Compound; Symmetry; Case; Functional; Result
Mn-Fe-Al compound MnFeAl; P4/nmm, No. 129; -; r2SCAN meta-GGA; "main component Vzz of the EFG tensor at Al -1.00 ×10²¹ V/m²; η of the EFG at Al 0.00; size of the Al NMR quadrupolar coupling CQ 3.53 MHz; highest pure quadrupole resonance frequency of aluminum 1.06 MHz"
HfNiB4; Pbam; -; r2SCAN meta-GGA; "absorptive part of the interband relative permittivity at 0.5 eV 64; absorptive part of the interband relative permittivity at 0.75 eV 41; absorptive part of the interband relative permittivity at 1 eV 29; absorptive part of the interband relative permittivity at 1.25 eV 23; absorptive part of the interband relative permittivity at 1.5 eV 20; absorptive part of the interband relative permittivity at 2 eV 14"
Bi2La4SbN2; C2/m, No. 12; -; r2SCAN+rVV10; "shortest La–N distance 2.20 Å; shortest La–Sb distance 3.23 Å; shortest Bi–Sb distance 3.29 Å"
La2Rh3PtP4 (lanthanum rhodium platinum phosphide); P-4m2, No. 115; -; r2SCAN meta-GGA; "main component Vzz of the EFG tensor at La -1.70 ×10²¹ V/m²; η of the EFG at La 0.16; size of the La NMR quadrupolar coupling CQ 8.48 MHz; highest pure quadrupole resonance frequency of lanthanum 1.81 MHz"
Ca3C3Se; P-6m2, No. 187; -; r2SCAN shifted to the HSE06 gap; "ordinary refractive index at 589 nm 2.23; refractive index along the c axis at 589 nm 3.09"
Eu2Rh5B4; Fmmm; -; r2SCAN meta-GGA; "CIELAB lightness L* 77; CIELAB a* (+ red, − green) 0.00; b* (CIELAB color) 8; C* value in CIELAB color space 8"
Y-Hf-Ru compound YHfRu2; Fm-3m, No. 225; Ru-99 Moessbauer spectrometry; r2SCAN meta-GGA; "Ru Mössbauer shift δ (w.r.t. Ru metal) -0.15 mm/s; Ru quadrupole interaction eQV_zz 0.00 mm/s"
La3Ge4 (lanthanum germanide); Cmcm, No. 63; -; r2SCAN meta-GGA; "5d orbital population per La atom (occupied states) 2.1; band center ε_5d − EF of occupied La states -2.04 eV; 4f orbital population per La atom (occupied states) 0.1; band center ε_4f − EF of occupied La states -1.44 eV; 4s orbital population per Ge atom (occupied states) 1.4; band center ε_4s − EF of occupied Ge states -7.94 eV"
Ag5Fe2F12; C2/m; -; r2SCAN+U; "4d orbital population per Ag atom (occupied states) 9.8; band center ε_4d − E_VBM of occupied Ag states -1.32 eV; 3d orbital population per Fe atom (occupied states) 5.5; band center ε_3d − E_VBM of occupied Fe states -7.48 eV; 2p orbital population per F atom (occupied states) 5.7; band center ε_2p − E_VBM of occupied F states -4.45 eV"
Mn-Pd-Sn compound Mn3Pd5Sn2; R-3m, No. 166; -; r2SCAN meta-GGA; "average QTAIM charge of Mn 0.87 e; average QTAIM charge of Pd -0.73 e; average QTAIM charge of Sn 0.51 e"
ScRu2Si2 (scandium ruthenium silicide); Pbcm, No. 57; -; r2SCAN meta-GGA; cell volume per atom 15 Å^3/atom
SbPOF8; P21/c; -; r2SCAN+rVV10; "main component Vzz of the EFG tensor at O 12.5 ×10²¹ V/m²; η of the EFG at O 0.05; size of the O NMR quadrupolar coupling CQ 7.75 MHz; highest pure quadrupole resonance frequency of oxygen 2.32 MHz"
Ba2CaSe3 (barium calcium selenide); P-3m1, No. 164; -; r2SCAN+rVV10 shifted to the HSE06 gap; "long-wavelength refractive index 2.22; clamped-ion dielectric permittivity ε(∞) 4.93; index of refraction n for 589 nm light 2.35; zero-frequency electronic birefringence Δn(0) 0.011; birefringence value (Δn) at λ = 589 nm 0.017; Abbe number Vd 12"
Heusler SnPd2Y; -; -; r2SCAN meta-GGA; "absorptive part of the interband relative permittivity at 0.5 eV 43; absorptive part of the interband relative permittivity at 0.75 eV 37; absorptive part of the interband relative permittivity at 1 eV 19; absorptive part of the interband relative permittivity at 1.25 eV 26; absorptive part of the interband relative permittivity at 1.5 eV 25; absorptive part of the interband relative permittivity at 2 eV 13"
Sc-Ga-Al compound ScGaAl2; P4/mmm, No. 123; -; r2SCAN meta-GGA; "Bader volume averaged over Sc sites 11.3 Å^3; Bader volume averaged over Ga sites 21.8 Å^3; Bader volume averaged over Al sites 17.1 Å^3"
La-Co-Ir-Sn compound La6CoIrSn2; C2/m, No. 12; -; r2SCAN meta-GGA; "intraband plasma frequency 3.00 eV; rms band velocity at the Fermi level 4.28 ×10⁵ m/s; ρ0 × λ 24.3 ×10⁻¹⁶ Ω m²; smallest intraband plasma frequency 2.35 eV; max. plasma freq. 3.39 eV; product of bulk resistivity and mean free path (ρ0λ) along the optimal axis 20.3 ×10⁻¹⁶ Ω m²"